DFT (r2SCAN) gives an O atom (bonded to 1 In, 1 Ga and 2 Zn; 3.08 Å from the defect) at interstitial H (charge +1; as a hydroxyl; nearest metals Zn at 2.3 Å, Ga at 2.5 Å, Zn at 2.6 Å, Ga at 2.7 Å and Zn at 3.4 Å) in amorphous-phase InGaZnO4 (remark: not checked against measurements; a learned potential made the glass; without the cell's charged background, about 0.2 eV higher per unit of positive charge; with the core hole its sign may differ) an initial-state contribution to the O 1s binding energy shift from the average over O atoms in the defect-free film of 0.14 eV and an initial-state chemical shift of the O 1s XPS binding energy from the same atom's defect-free value of 0.13 eV.